Calculated properties

* amorphous In-Zn mixed oxide with a molar In-to-Zn ratio of 2:1, O atom (bonded to 2 In and 1 Zn at 1.93 to 2.14 Å), undefected host, quenched structure no. 4: DFT-r2SCAN (remark: such values missed their lab check; a learned potential made the glass) quadrupole coupling C_Q of ¹⁷O 5.75 MHz, field-gradient asymmetry η 0.45
* bixbyite indium oxide (Ia-3), cobalt atom occupying an indium lattice site, 6-coordinate In site, mean In–O bond length 2.18 Å, spin-only moments 4 μB (charge 0) and 3 μB (charge -1): HISS + one-dimensional multiphonon theory with HSE06 coupling (remark: the carrier changes its orbital on the way; a real capture probably passes through an excited state; other routes probably dominate; such values missed their lab check badly, and real capture can be far faster) direct multiphonon capture cross-section at 300 K (electron capture at charge 0) 3.7e-20 cm²